First-principles data

When In3GaAsSb3 (Pmm2) (+3.6% shear strain between [100] and [010]) is calculated with PW91, the energy relative to the unstrained cell is 1.990 meV/atom and the shear stress is 0.540 GPa.
We ran PET-MAD-S 1.6 (machine-learned potential) on In₅AlN₆ (P3m1) ((0001)-plane biaxial strain: +1.5%) and found that its energy relative to the unstrained cell is 5.394 meV/atom and its mean in-plane stress, positive in tension is 3.848 GPa.
We ran PET-OMat-S (machine-learned potential) on layered perovskite Sr₂MoO₄ (I4/mmm) (under uniaxial strain of -2.4% in the [100] direction) and found that its energy relative to the unstrained cell is 1.749 meV/atom and its uniaxial stress, positive in tension is -2.482 GPa.
When wurtzite zinc monosulfide (P6₃mc) ((0001)-plane biaxial strain: +2.4%) is calculated with PBE, the energy relative to the unstrained cell is 9.441 meV/atom and the mean in-plane stress, positive in tension is 3.179 GPa.
We ran r²SCAN on Cu2ZnSnSe4 (I-42m) (+0.8% uniaxial strain along [100]) and found that its energy relative to the unstrained cell is 0.186 meV/atom and its uniaxial stress, positive in tension is 0.361 GPa.
When ordered Ga₀.₅Al₀.₅BN₂ (P3m1) ((0001)-plane biaxial strain: -1.5%) is calculated with MACE-MPA-0 (machine-learned potential), the energy relative to the unstrained cell is 6.508 meV/atom and the mean in-plane stress, positive in tension is -8.499 GPa.
When ordered In₀.₂₅Ga₀.₅Al₀.₂₅Sb (Cm) (under uniaxial strain of +0.5% in the [100] direction) is calculated with MACE-MPA-0 (machine-learned potential), the energy relative to the unstrained cell is 0.186 meV/atom and the uniaxial stress, positive in tension is 0.379 GPa.
When KNaNb2O6 (R3m) (+3.6% shear strain between [0001] and [1-100]) is calculated with MACE-MPA-0 (machine-learned potential), the energy relative to the unstrained cell is 0.481 meV/atom and the shear stress is 0.523 GPa.
When PSN (Pb₂ScNbO₆) (Amm2) (under uniaxial strain of +0.5% in the [100] direction) is calculated with PET-OMAD-S+D3(BJ) (machine-learned potential), the energy relative to the unstrained cell is 0.206 meV/atom and the uniaxial stress, positive in tension is 0.967 GPa.
We ran PET-OMat-S (machine-learned potential) on hcp Cu (P63/mmc) (+1.2% biaxial strain in the (11-20) plane) and found that its energy relative to the unstrained cell is 2.287 meV/atom and its mean in-plane stress, positive in tension is 2.599 GPa.
We ran HSE06 on YSc2InN4 (P2/m) (+4.5% shear strain between [100] and [010]) (remark: doubtful: it includes the strain energy of another functional's geometry) and found that its energy relative to the unstrained cell is 11.22 meV/atom.
When ordered Hf₀.₂₅Zr₀.₂₅Ti₀.₅O₂ (Imm2) ((001)-plane biaxial strain: +0.8%) is calculated with MACE-MPA-0 (machine-learned potential), the energy relative to the unstrained cell is 1.456 meV/atom and the mean in-plane stress, positive in tension is 2.426 GPa.
When o-hafnium(IV) oxide (Pca2₁) ((001)-plane biaxial strain: -0.75%) is calculated with LDA, the energy relative to the unstrained cell is 1.971 meV/atom and the mean in-plane stress, positive in tension is -3.991 GPa.
When ordered Ge₀.₇₅Si₀.₂₅O₂ (P2) ((001)-plane biaxial strain: +1%) is calculated with rigid-ion Morse (force field), the energy relative to the unstrained cell is 1.827 meV/atom and the mean in-plane stress, positive in tension is 3.092 GPa.
We ran revTPSS on Ti4Nb3Al9 (P4/mmm) (-3% biaxial strain in the (001) plane, other dimensions held) (remark: doubtful) and found that its energy relative to the unstrained cell is 31.36 meV/atom.
We ran MACE-MPA-0 (machine-learned potential) on Zr4Cr3N7 (C2/m) (-3% uniaxial strain along [100], other dimensions held) and found that its energy relative to the unstrained cell is 14.35 meV/atom and its uniaxial stress, positive in tension is -15.20 GPa.
When NbCo₂ (Fd-3m) ((111)-plane biaxial strain: -1%) is calculated with PET-OMat-S (machine-learned potential), the energy relative to the unstrained cell is 3.379 meV/atom and the mean in-plane stress, positive in tension is -4.400 GPa.
When wurtzite-derived magnesium germanium nitride ((001)-plane biaxial strain: +1.5%, cell clamped out of plane) is calculated with PET-OMat-S (machine-learned potential), the energy relative to the unstrained cell is 5.907 meV/atom and the mean in-plane stress, positive in tension is 5.036 GPa.
When ordered PbHf₀.₅Ti₀.₅O₃ (Pmm2) ((100)-plane biaxial strain: -1%) is calculated with SevenNet-0+D3(BJ) (machine-learned potential), the energy relative to the unstrained cell is 1.940 meV/atom and the mean in-plane stress, positive in tension is -2.359 GPa.
When cubic perovskite potassium trifluoromagnesate (Pm-3m) ((110)-plane biaxial strain: +0.5%) is calculated with PBE, the energy relative to the unstrained cell is 0.122 meV/atom and the mean in-plane stress, positive in tension is 0.697 GPa.
We ran PET-OMat-S (machine-learned potential) on HfZrTiN₃ (P3m1) ((0001)-plane biaxial strain: -0.75%) and found that its energy relative to the unstrained cell is 1.668 meV/atom and its mean in-plane stress, positive in tension is -3.190 GPa.
We ran PET-OMat-S (machine-learned potential) on Ni6MnO8 (R-3m) (+0.5% biaxial strain in the (0001) plane) and found that its energy relative to the unstrained cell is 0.484 meV/atom and its mean in-plane stress, positive in tension is 1.502 GPa.
We ran PBE+D3(BJ) on vanadium(V) oxide arsenate (VAsO₅) (P-1) ((001)-plane biaxial strain: +1%) and found that its energy relative to the unstrained cell is 0.993 meV/atom and its mean in-plane stress, positive in tension is 1.309 GPa.
When ordered Mg₀.₅Cd₀.₂₅Zn₀.₂₅Se (Pm) (+2% uniaxial deformation along [100], cell otherwise fixed) is calculated with PET-MAD-S 1.6 (machine-learned potential), the energy relative to the unstrained cell is 2.786 meV/atom and the uniaxial stress, positive in tension is 1.699 GPa.